Simulation summary

Si dangling bond (backed by two Si and one O) with added O near the interface of HfO2/SiO2 on Si(001), depth 0.6 Å in the Si, upper (001) face against SiO₂, interface 1 / HISS (remark: one site in one model; one charge is only metastable; a lower structure may be missing; the passivant also bonds to other atoms; the defect moves or rebonds away from this site; the same calculation in HSE06 missed its lab check) / transition level above valence band of Si (+1/0) 2.29 eV
near-interface V_Si under pseudomorphic Ge on the (001) face of Si, 3.4 Å into the Si from interface 1, Si coordination 4 / HSE06 (remark: one site in one model; one charge is only metastable; a nearby site is lower; a lower state of another sort isn't counted; the defect moves or rebonds away from this site; this method missed its lab check) / transition level above valence band of Si (-1/-2) 0.85 eV / transition level below conduction band of Si (-1/-2) 0.28 eV
H_i close to the Si(001)–HfO₂ boundary, 0.1 Å into the amorphous HfO2 from interface 2, the lower (001) face of Si against HfO2, bonded to 2 Si at charge +1, bonded to 1 Si at charge -1 / TASK (remark: one site in one model; a metastable level in HSE06; its rebonding leaves an atom further out short of a bond; the same calculation in HSE06 missed its lab check) / transition level above valence band of Si (+1/0) 0.21 eV / transition level above valence band of Si (0/-1) 0.04 eV
an O vacancy near the interface of Al2O3 on Si(001), 2.3 Å into the amorphous Al2O3 from interface 2, the lower (001) face of Si against Al2O3, at a site bonded to 3 Al / HSE06 (remark: one site in one model; includes a wider rearrangement of the stack; not converged with the cell's size; a lower structure may be missing; this method missed its lab check) / transition level above valence band of Si (+2/+1) 0.95 eV / transition level below conduction band of Si (+2/+1) 0.18 eV / transition level above valence band of amorphous Al2O3 (+2/+1) 4.19 eV / transition level below conduction band of amorphous Al2O3 (+2/+1) 1.25 eV
H_i close to the Si(001)–Si₂N₂O boundary, 0.5 Å on the Si side of interface 1, coordinated by 1 Si at charge +1 and by 1 Si at charge -1 / HISS (remark: one site in one model; a metastable level in HSE06; includes a wider rearrangement of the stack; the same calculation in HSE06 missed its lab check) / transition level above valence band of Si (+1/0) 1.26 eV
regular Si-Si bond with added S near the interface of SiO₂ on Si(001), 0.2 Å into the a-SiO₂ from interface 2 / HSE06 (remark: one site in one model; one charge is only metastable; includes a wider rearrangement of the stack; this method missed its lab check) / transition level above valence band of Si (+2/0) -0.26 eV / transition level above valence band of Si (+1/0) -0.66 eV
V_Si with 4 H atoms added, near the interface of Si₃N₄ on Si(001), located in Si, interface 1 at a distance of 1.2 Å / TASK (remark: one site in one model; one charge is only metastable; a nearby site is lower; a lower state of another sort isn't counted; includes a wider rearrangement of the stack; its depth differs with its charge; the same calculation in HSE06 missed its lab check) / transition level above valence band of Si (+2/+1) -1.07 eV
Si-Si + 2F complex at a regular bond near the Si₄O₅N₂/Si(001) interface, 0.1 Å into the a-Si₄O₅N₂ from interface 2 / HSE06 (remark: one site in one model; one charge is only metastable; this method missed its lab check) / transition level above valence band of Si (+2/0) -0.50 eV
Zn on Si's site near the interface of pseudomorphic Si0.75Ge0.25 on Si(001), 2.0 Å into the Si from interface 1, Si coordination 4 / HSE06 (remark: one site in one model; this method missed its lab check) / transition level above valence band of Si (-1/-2) 0.67 eV / transition level below conduction band of Si (-1/-2) 0.46 eV
an O vacancy near the interface of Hf0.5Zr0.5O2/SiO2 on Si(001), 4.6 Å into the amorphous Hf0.5Zr0.5O2 from interface 2, the first interface of SiO2 with Hf0.5Zr0.5O2, at a site bonded to 2 Hf + 1 Zr / HISS (remark: one site in one model; one charge is only metastable; the glass itself may hold the carrier; not converged with the cell's size; a lower structure may be missing; the same calculation in HSE06 missed its lab check) / transition level above valence band of Si (+2/+1) 1.45 eV